DFT results

DFT-HSE06 predicts that C32H22CuF2N6S4 (C2/m) has a max abs(m) in Cu atomic spheres of 0.48 μB. DFT-HSE06 predicts that Ag2ClF2 (Fddd) has a max abs(m) in Ag atomic spheres of 0.27 μB and a max abs(m) in Cl atomic spheres of 0.19 μB. DFT-HSE06 gives Mg3VBr8 (R-3m) a max abs(m) in V atomic spheres of 2.59 μB. DFT-HSE06 predicts that monoclinic PbFeF5 (C2/c) has a max abs(m) in Fe atomic spheres of 4.07 μB and a max abs(m) in F atomic spheres of 0.10 μB. DFT-HSE06 gives orthorhombic Ca2CuF6 (Cmce) a max abs(m) in Cu atomic spheres of 0.81 μB. DFT-HSE06 predicts that Ca3Mn3(AsO4)4 (P21/c) has a max abs(m) in Mn atomic spheres of 4.17 μB. DFT-HSE06 gives monoclinic MnV3(PO4)4 (Pm) a max abs(m) in Mn atomic spheres of 4.03 μB and a max abs(m) in V atomic spheres of 1.54 μB. DFT-HSE06 predicts that V2Si2O7 (Fd-3m) has a max abs(m) in V atomic spheres of 1.58 μB.